cubic perovskite SnPbO3
functional: DFT-PBEsol
mean electron mass: 0.25 electron masses